Q: What does r2SCAN+rVV10 give for Ba4NBr3 (Pmn21)?
A: The number of electrons in occupied 5p states per Ba atom is 5.9, the Ba 5p-band center vs. VBM (occupied states) is -14.15 eV, the number of electrons in occupied 2p states per N atom is 4.7, the N 2p-band center vs. VBM (occupied states) is -1.89 eV, the number of electrons in occupied 4p states per Br atom is 5.7 and the Br 4p-band center vs. VBM (occupied states) is -5.09 eV.

Task: estimate the r2SCAN+U result for Cu3TiO4 (C2/m).
Answer: number of electrons in occupied 3d states per Cu atom 9.5, Cu 3d-band center vs. VBM (occupied states) -2.73 eV, number of electrons in occupied 3d states per Ti atom 1.9, Ti 3d-band center vs. VBM (occupied states) -4.49 eV, number of electrons in occupied 2p states per O atom 5.1 and O 2p-band center vs. VBM (occupied states) -4.02 eV

Q: What does r2SCAN give for BiGe2Sr5 (I4/mcm)?
A: The number of electrons in occupied 6p states per Bi atom is 4.9 and the Bi 6p-band center vs. VBM (occupied states) is -2.19 eV.

Q: What does r2SCAN give for NiPd7 (Fm-3m)?
A: The number of electrons in occupied 3d states per Ni atom is 8.6, the occupied Ni 3d band center relative to the Fermi level is -2.50 eV, the number of electrons in occupied 4d states per Pd atom is 9.3 and the occupied Pd 4d band center relative to the Fermi level is -2.72 eV.

Q: What does r2SCAN+U+rVV10 give for Fr2CoCl5 (I4mm)?
A: The number of electrons in occupied 3d states per Co atom is 7.2, the Co 3d-band center vs. VBM (occupied states) is -3.34 eV, the number of electrons in occupied 3p states per Cl atom is 5.6 and the Cl 3p-band center vs. VBM (occupied states) is -1.56 eV.

Task: estimate the r2SCAN result for Sr2Ca3Ga2 (C2/m).
Answer: number of electrons in occupied 4s states per Ga atom 1.7, occupied Ga 4s band center relative to the Fermi level -5.65 eV, number of electrons in occupied 4p states per Ga atom 3.5 and occupied Ga 4p band center relative to the Fermi level -0.97 eV

Task: estimate the r2SCAN+U result for AgCoF6Li (C2/c).
Answer: number of electrons in occupied 4d states per Ag atom 9.3, Ag 4d-band center vs. VBM (occupied states) -2.09 eV, number of electrons in occupied 3d states per Co atom 6.6, Co 3d-band center vs. VBM (occupied states) -4.89 eV, number of electrons in occupied 2p states per F atom 5.7 and F 2p-band center vs. VBM (occupied states) -3.00 eV

Q: What does r2SCAN+rVV10 give for Cs2NbAt2Br4 (I4/mmm)?
A: The number of electrons in occupied 5p states per Cs atom is 6.0, the Cs 5p-band center vs. VBM (occupied states) is -8.56 eV, the number of electrons in occupied 4d states per Nb atom is 3.7, the number of electrons in occupied 6p states per At atom is 5.3, the At 6p-band center vs. VBM (occupied states) is -2.14 eV and the number of electrons in occupied 4p states per Br atom is 5.4.